DFT results

When Sb₁₂Se₂Te₂₁ in R3 (intermediate pair configuration) is calculated with rVV10 (remark: doubtful: the cell's symmetry or starting geometry may have kept it from a lower structure), the defect–defect interaction energy (negative if attractive) is -0.132 eV. When Ti₅Zr₃PN₇ in C222 (intermediate pair configuration) is calculated with DFT (PBEsol) (remark: doubtful), the defect–defect interaction energy (negative if attractive) is 0.774 eV. When Al₂₁Si₂P₁₀As₉ in P1 (small pair separation) is calculated with DFT-LDA (remark: doubtful: it includes the strain energy of another functional's geometry), the defect–defect interaction energy (negative if attractive) is -0.476 eV. We ran DFT-LDA on MgIn₈Se₇ in Cm (intermediate pair configuration) (remark: doubtful: it includes the strain energy of another functional's geometry) and found that its defect–defect interaction energy (negative if attractive) is -0.292 eV. When Mo₂Ta₂SSe₆I in Pm (small pair separation) is calculated with HSE06+D3(BJ) (remark: doubtful: it includes the strain energy of another functional's geometry), the defect–defect interaction energy (negative if attractive) is 0.124 eV. We ran BEEF-vdW on La6Rh10Pt2Ga3As9 in C2 (middle pair) (remark: doubtful: it includes the strain energy of another functional's geometry) and found that its defect–defect interaction energy (negative if attractive) is -0.161 eV. We ran SOGGA11 on InAl₇Cu₂Ag₄ in Cm (intermediate pair configuration) (remark: doubtful: it includes the strain energy of another functional's geometry) and found that its defect–defect interaction energy (negative if attractive) is 0.030 eV. When Ti13Mo13Si2C24 in P1 (middle pair) is calculated with HSE06 hybrid DFT (remark: doubtful: it includes the strain energy of another functional's geometry), the defect–defect interaction energy (negative if attractive) is -0.525 eV. When Nb7ReRh8 in C2/m (far pair) is calculated with r2SCAN+SOC (remark: doubtful: it includes the strain energy of another functional's geometry), the defect–defect interaction energy (negative if attractive) is 0.295 eV. We ran r2SCAN+SOC on Au8Cu7Mo in I4/mmm (middle pair) (remark: doubtful: it includes the strain energy of another functional's geometry) and found that its defect–defect interaction energy (negative if attractive) is -1.349 eV. We ran DFT (PBEsol) on Sn₂Hg₂Ag₄S₅ClSe₂ in Cm (well-separated dopants) (remark: doubtful) and found that its defect–defect interaction energy (negative if attractive) is -0.475 eV. We ran r2SCAN meta-GGA on Zr₆N₇Br in P1 (small pair separation) (remark: doubtful: the cells may differ in a second way, such as a distortion that only some of them made, so their differences needn't come from the stated change) and found that its defect–defect interaction energy (negative if attractive) is -7.848 eV.